formula  space group  case  method  remark  result
ScAgZnSn  Pmmm  -  HSE06  -  K0 78 GPa
CaCu4In  F-43m  -0.75% uniaxial strain along [001]  LDA (VWN)  -  DOS near EF (about ±0.2 eV) 0.472 states/eV per atom
ordered MoSi0.5Ge0.5  Cmmm  -  PET-OMat-S (machine-learned potential)  -  formation energy 0.08 eV/atom
Ti3C2Al  P63/mmc  -  PBEsol  -  formation energy -0.85 eV/atom
Sr4SiGeO8  F222  -  AK13  -  mean high-frequency relative permittivity 2.773; direction-averaged n(0) 1.665
In5B2Sb3As4  R3m  -  LDA  -  DOS near EF (about ±0.4 eV) 0.103 states/eV per atom
HfIr2Zn  Fm-3m  -  SCAN  -  average volume per atom 15.0 Å^3/atom
ScAl2N3  I-4m2  -  GAM  -  elastic constant C33 237.6 GPa; elastic constant C44 60.83 GPa; VRH Poisson's ratio 0.318; vL (polycrystal) 8.800 km/s; vt (polycrystal) 4.542 km/s; Debye temperature (elastic) 662.8 K
Ga7As4Sb3  R3m  at 2 GPa  HISS  -  calculated band gap 0.69 eV
Cr3N2  R-3m  -0.8% uniaxial strain along [1-100]  PBEsol  without LO-TO splitting  highest optical phonon frequency at Γ 656 cm⁻¹
RbNiPF6  P3  -  PBEsol  -  elastic constant C44 6.29 GPa; highest spin moment of any atom 1.546 μ_B; VRH Poisson's ratio 0.333; vL (polycrystal) 2.035 km/s; vt (polycrystal) 1.018 km/s; Debye temperature (elastic) 130.9 K
ZrNi4Cu  F-43m  -  MS-B86bl  -  DOS near EF (about ±0.2 eV) 0.562 states/eV per atom
Pb5SnTe6  C2/m  +0.75% biaxial strain in the (100) plane  GFN1-xTB (tight binding)  -  lowest Γ-point phonon frequency excluding acoustic modes (imaginary reported as negative) 35.69 cm⁻¹
Zn2PbO4  Cmmm  -  HSE06  -  calculated band gap 1.49 eV
BaMnWO6  P312  +2% uniaxial strain along [11-20]  LAK  -  total magnetic moment per atom 0.33 μB/atom
ZnCdSn2Sb4  I-4  -  PET-OMat-S (machine-learned potential)  -  elastic constant C44 23.36 GPa; VRH Poisson's ratio 0.310; vL (polycrystal) 3.260 km/s; vt (polycrystal) 1.711 km/s; Debye temperature (elastic) 174.9 K